Zr on Cd's site in zinc-blende CdTe in F-43m was studied in r2SCAN+rVV10, where its distance from the Zr atom to its nearest neighbour, Te (charge +1) equals 2.84 Å, its displacement of the Zr atom from the lattice site (charge +1) equals 0.08 Å, its distance from the Zr atom to its nearest neighbour, Te (charge 0) equals 2.86 Å and its displacement of the Zr atom from the lattice site (charge 0) equals 0.05 Å.
Within r2SCAN+rVV10, a $\mathrm{Zr_{Cd}}$ center in ordered Mg$_{0.75}$Cd$_{0.25}$Te in #215 (ordered phase of the alloy) is found to have a distance from the Zr atom to its nearest neighbour, Te (charge 0) of 2.90 Å and a displacement of the Zr atom from the lattice site (charge 0) of 0.00 Å.